{"compound": "BaMoF₅", "space_group": "C2/c, #15", "method": "r²SCAN+U", "upper limit of the phonon spectrum [cm^-1]": 594, "highest longitudinal-optic mode frequency at the Brillouin zone centre [cm^-1]": 594}
{"compound": "Cs₂AgNbSe₄", "space_group": "Fddd, #70", "method": "r²SCAN+rVV10", "upper limit of the phonon spectrum [cm^-1]": 323, "highest longitudinal-optic mode frequency at the Brillouin zone centre [cm^-1]": 323, "average phonon wavenumber [cm^-1]": 119, "Debye temperature θD from the average phonon frequency [K]": 228, "max. phononic bandgap width [cm^-1]": 71, "vibrational zero-point energy [meV atom⁻¹]": 22.1}
{"compound": "B2 TiRu", "space_group": "Pm-3m", "method": "r2SCAN meta-GGA", "upper limit of the phonon spectrum [cm^-1]": 385, "average phonon wavenumber [cm^-1]": 219, "Debye temperature θD from the average phonon frequency [K]": 420, "max. phononic bandgap width [cm^-1]": 0, "vibrational zero-point energy [meV atom⁻¹]": 40.7, "specific heat at constant volume at 298 K [J g⁻¹ K⁻¹]": 0.304}
{"compound": "ZrCu₂P₂", "space_group": "P-3m1, #164", "method": "r2SCAN meta-GGA", "upper limit of the phonon spectrum [cm^-1]": 386, "average phonon wavenumber [cm^-1]": 213, "Debye temperature θD from the average phonon frequency [K]": 408, "max. phononic bandgap width [cm^-1]": 89, "vibrational zero-point energy [meV atom⁻¹]": 39.6, "specific heat at constant volume at 298 K [J g⁻¹ K⁻¹]": 0.402}
{"compound": "zinc molybdate (ZnMoO₄)", "space_group": "P2/c, #13", "method": "r2SCAN meta-GGA", "upper limit of the phonon spectrum [cm^-1]": 907, "highest longitudinal-optic mode frequency at the Brillouin zone centre [cm^-1]": 899, "average phonon wavenumber [cm^-1]": 377, "Debye temperature θD from the average phonon frequency [K]": 724, "max. phononic bandgap width [cm^-1]": 17, "vibrational zero-point energy [meV atom⁻¹]": 70.2}
{"compound": "ordered Ga₁.₇₅Al₀.₂₅O₃", "space_group": "P-1, #2", "method": "r2SCAN meta-GGA", "upper limit of the phonon spectrum [cm^-1]": 813, "highest longitudinal-optic mode frequency at the Brillouin zone centre [cm^-1]": 805, "average phonon wavenumber [cm^-1]": 406, "Debye temperature θD from the average phonon frequency [K]": 779, "max. phononic bandgap width [cm^-1]": 0, "vibrational zero-point energy [meV atom⁻¹]": 75.6}
{"compound": "BaCa₂O₃", "space_group": "P-3m1, #164", "method": "r2SCAN meta-GGA", "upper limit of the phonon spectrum [cm^-1]": 515, "highest longitudinal-optic mode frequency at the Brillouin zone centre [cm^-1]": 515, "average phonon wavenumber [cm^-1]": 239, "Debye temperature θD from the average phonon frequency [K]": 459, "max. phononic bandgap width [cm^-1]": 0, "vibrational zero-point energy [meV atom⁻¹]": 44.5}
{"compound": "RbAgTe", "space_group": "P6₃/mmc, #194", "method": "r²SCAN+rVV10", "upper limit of the phonon spectrum [cm^-1]": 156, "highest longitudinal-optic mode frequency at the Brillouin zone centre [cm^-1]": 154, "average phonon wavenumber [cm^-1]": 83, "Debye temperature θD from the average phonon frequency [K]": 160, "max. phononic bandgap width [cm^-1]": 14, "vibrational zero-point energy [meV atom⁻¹]": 15.5}